Simulation summary

BeCdO2 (beryllium cadmium oxide) (Pmc2_1) by r2SCAN meta-GGA -> energy per atom referenced to the Pmn21 structure -20.29 meV atom⁻¹
ordered Zr0.5Ti0.5Si (Amm2) by HISS (remark: doubtful: it includes the strain energy of another functional's geometry) -> energy per atom referenced to the Pmn21 structure 36.04 meV atom⁻¹